DFT results

According to hybrid DFT (HSE06), a pair made of a La-on-Hf substitution and a La-on-Hf substitution in HfO<sub>2</sub> (Pca2<sub>1</sub>, #29) (charge -1, spin 1/2, about C1 symmetry, nucleus: Hf with 7 O at 2.03 to 2.23 Å, 2.23 Å from the atom with the most spin) (remark: this charge is never the stable one; the defect's images may have set the spin's place; the electron may be partly the host's own) has a net unpaired spin inside the atomic Voronoi polyhedron of -0.004 electrons and a d-orbital spin population in the atom's PAW sphere of -0.004 electrons.